DFT results

Formula & Method & Remark & d_min(I–Ru), adsorbate I to surface Ru [angstrom] & F–Si bond length in the adsorbate [angstrom] & max. Si-I bond length (adsorbate) [angstrom] \\
\hline
SiFI3 adsorbed on Ru/Si-terminated CsCl-type RuSi(110) & rev-vdW-DF2 & some starts fell apart, so it may be short-lived & 2.81 & 1.60 & 2.52 \\